Calculated properties

Formula & Symmetry & Functional & Result \\
\hline
In$_{4}$Se$_{3}$Te$_{2}$ & C2/m & r2SCAN+rVV10 & crystallographic density D$_{x}$ 6.50 g/cm3; ΔE vs. competing phases 42 meV per atom; atomization energy per atom 3.16 eV/atom; N(E$_{F}$) 0.26 per eV per atom \\
CuInMg$_{2}$S$_{4}$ & I$\bar{4}$2m & r2SCAN+rVV10 & crystallographic density D$_{x}$ 3.40 g/cm3; ΔE vs. competing phases 44 meV per atom; atomization energy per atom 3.96 eV/atom \\
BRh$_{3}$Zn & Pm$\bar{3}$m & r2SCAN & crystallographic density D$_{x}$ 9.73 g/cm3; atomization energy per atom 5.02 eV/atom; N(E$_{F}$) 0.736 per eV per atom \\
CPbY$_{3}$ & Pm$\bar{3}$m & r2SCAN & crystallographic density D$_{x}$ 6.82 g/cm3; ΔE vs. competing phases -26 meV per atom; atomization energy per atom 5.28 eV/atom; N(E$_{F}$) 0.45 per eV per atom \\
Cd$_{3}$Ti$_{4}$ & I4/mmm & r2SCAN & crystallographic density D$_{x}$ 6.79 g/cm3; ΔE vs. competing phases 10 meV per atom; atomization energy per atom 3.20 eV/atom; N(E$_{F}$) 0.59 per eV per atom \\
BeCa$_{2}$N$_{2}$ & I4/mmm & r2SCAN & crystallographic density D$_{x}$ 2.70 g/cm3; ΔE vs. competing phases -38 meV per atom; atomization energy per atom 4.66 eV/atom \\
InSn$_{4}$Te$_{5}$ & R$\bar{3}$m & r2SCAN+rVV10 & crystallographic density D$_{x}$ 6.54 g/cm3; ΔE vs. competing phases 17 meV per atom; atomization energy per atom 3.20 eV/atom; N(E$_{F}$) 0.31 per eV per atom \\
Pb2Sb2O7 & Ima2 & r2SCAN & crystallographic density D$_{x}$ 8.24 g/cm3; ΔE vs. competing phases 4 meV per atom; atomization energy per atom 4.29 eV/atom \\
K2ZnH4 & Pnma & r2SCAN & crystallographic density D$_{x}$ 2.16 g/cm3; ΔE vs. competing phases -51 meV per atom; atomization energy per atom 2.11 eV/atom \\
K2Cu5Te5 & Cmcm & r2SCAN+rVV10 & crystallographic density D$_{x}$ 5.70 g/cm3; ΔE vs. competing phases -2 meV per atom; atomization energy per atom 3.34 eV/atom; N(E$_{F}$) 0.19 per eV per atom \\
AgLaTe$_{2}$ & P2$_{1}$/c & r2SCAN & crystallographic density D$_{x}$ 6.84 g/cm3; ΔE vs. competing phases -10 meV per atom; atomization energy per atom 4.07 eV/atom \\
MoN$_{3}$Y & C2/c & r2SCAN & crystallographic density D$_{x}$ 5.06 g/cm3; ΔE vs. competing phases -63 meV per atom; atomization energy per atom 5.94 eV/atom \\
Cu$_{2}$MgO$_{3}$ & Pmmn & r2SCAN+U & crystallographic density D$_{x}$ 5.57 g/cm3; ΔE vs. competing phases 19 meV per atom \\
MgBeSi2P4 & I-4 & r2SCAN & crystallographic density D$_{x}$ 2.36 g/cm3; ΔE vs. competing phases 54 meV per atom; atomization energy per atom 3.98 eV/atom \\
Ge$_{4}$Rh$_{6}$Sc & P$\bar{6}$m2 & r2SCAN & crystallographic density D$_{x}$ 9.55 g/cm3; ΔE vs. competing phases -7 meV per atom; atomization energy per atom 5.46 eV/atom; N(E$_{F}$) 0.36 per eV per atom \\
Ba3Al2Ge3 & Cmcm & r2SCAN & crystallographic density D$_{x}$ 4.89 g/cm3; ΔE vs. competing phases 22 meV per atom; atomization energy per atom 3.70 eV/atom; N(E$_{F}$) 0.18 per eV per atom \\